First-principles data

MgSc₂HfO₆ in R3̄ by SevenNet-l3i5 (machine-learned potential) -> Hill-averaged shear modulus GH 65.91 GPa, VRH Young's modulus 166.8 GPa, C11 321.5 GPa, C12 125.6 GPa, C13 42.68 GPa, C33 134.7 GPa
Mg₃Cu₄Al in I4/mmm by PET-MAD-S 1.6 (machine-learned potential) -> Hill-averaged shear modulus GH 44.37 GPa, VRH Young's modulus 113.3 GPa, C11 172.8 GPa, C12 10.24 GPa, C13 71.40 GPa, C33 109.1 GPa
rock-salt SnSe in Fm-3m, started as Pmmn by DFT-LDA -> Hill-averaged shear modulus GH 36.20 GPa, VRH Young's modulus 90.16 GPa, νH 0.245, longitudinal sound speed in the polycrystalline material 4.098 km s⁻¹, transverse elastic wave velocity in the polycrystal 2.381 km s⁻¹, Debye temperature (elastic) 266.5 K; vs experiment: SnSe (Pnma): Young's modulus 26.4 GPa (ultrasonic pulse echo), Poisson's ratio 0.37 (ultrasonic pulse echo), longitudinal speed of sound 2730 m/s (ultrasonic pulse echo), transverse speed of sound 1250 m/s, or 1.25 km/s (ultrasonic pulse echo); SnSe (orthorhombic distorted rock salt, Pnma): Debye temperature 188 K (300 K); SnSe (α, Pnma): shear modulus 16 GPa
Nb₃Mn₂Ag in P4/mmm by PET-OMat-S (machine-learned potential) -> Hill-averaged shear modulus GH 55.19 GPa, VRH Young's modulus 148.8 GPa, C11 281.5 GPa, C12 109.0 GPa, C13 123.1 GPa, C33 208.0 GPa
Ni₅In₂ in Cccm by PET-OMat-S (machine-learned potential) -> Hill-averaged shear modulus GH 50.99 GPa, VRH Young's modulus 136.6 GPa, νH 0.340, longitudinal sound speed in the polycrystalline material 4.803 km s⁻¹, transverse elastic wave velocity in the polycrystal 2.367 km s⁻¹, Debye temperature (elastic) 331.2 K
YbZn₂P₂ in P3̄m1 by MACE-MPA-0 (machine-learned potential) -> Hill-averaged shear modulus GH 43.06 GPa, VRH Young's modulus 109.2 GPa, C11 147.6 GPa, C12 53.77 GPa, C13 41.07 GPa, C33 140.5 GPa
La3O in P6322, on the lattice of Y3O by SevenNet-l3i5 (machine-learned potential) -> Hill-averaged shear modulus GH 6.25 GPa, VRH Young's modulus 18.34 GPa, C11 90.70 GPa, C12 85.01 GPa, C13 90.66 GPa, C33 138.4 GPa
Lu₃Ru₂Al in P4/mmm by PET-OMAD-S (machine-learned potential) -> Hill-averaged shear modulus GH 52.02 GPa, VRH Young's modulus 133.4 GPa, C11 187.2 GPa, C12 65.97 GPa, C13 72.16 GPa, C33 133.2 GPa